Computed values

With HSE06, we obtain for a nearest-neighbor Nb_Hf–H_i pair in monoclinic hafnium oxide (space group P2_1/c) (μ_tot(q = 0) = 0 μB, μ_tot(q = -1) = 1 μB) (remark: such values missed their lab check) an E_rel (q = 0, from the q = -1 geometry) of 0.92 eV, a Huang–Rhys factor for lattice relaxation after the charge-state change -1 → 0, evaluated in charge state 0 of 18, an effective phonon energy ħΩ in charge state 0, along the 0/-1 configuration coordinate of 43 meV, an E_rel (q = -1, from the q = 0 geometry) of 0.91 eV, a Huang–Rhys factor for lattice relaxation after the charge-state change 0 → -1, evaluated in charge state -1 of 19 and an effective phonon energy ħΩ in charge state -1, along the 0/-1 configuration coordinate of 42 meV.
Calculations on Pb on Ga's site in β-Ga2O3 (space group C2/m) (on the Ga site with 6 O neighbours at a mean 2.00 Å, net spin 0 μB at charge +1 and 1 μB at charge 0) with r2SCAN (remark: one charge is never the lowest (negative U); such values missed their lab check) yield an E_rel (q = +1, from the q = 0 geometry) of 1.11 eV, a Huang–Rhys factor for lattice relaxation after the charge-state change 0 → +1, evaluated in charge state +1 of 26, an effective phonon energy ħΩ in charge state +1, along the +1/0 configuration coordinate of 37 meV and an effective phonon energy ħΩ in charge state 0, along the +1/0 configuration coordinate of 32 meV.